First-principles data

rev-vdW-DF2 predicts that the reaction Co(CO)3(NO)* → Co(CO)2(NO)* + CO* on Co/Si-terminated CoSi(100) precovered with 6.8 Cl per nm² (1.17 nm² cell) (remark: the surface itself rearranges; the layer rearranges into a higher form than its reference, and a lower one may exist) has a stretched Co-C bond length in the TS geometry (bond breaking) of 2.66 angstrom, a magnitude of the imaginary vibrational wavenumber at the saddle point, slab kept rigid of 204 cm-1, a net Bader charge of the adsorbate at the transition state of -1.96 e and a zero-point energy correction to the forward activation energy of -0.09 eV.